First-principles data

B1 ZrC(001) surface, 7.0 Å thick film
functional: DFT (LDA)
E_vac − E_F: 4.26 eV
observed: ZrC (Fm-3m): work function = 3.8 eV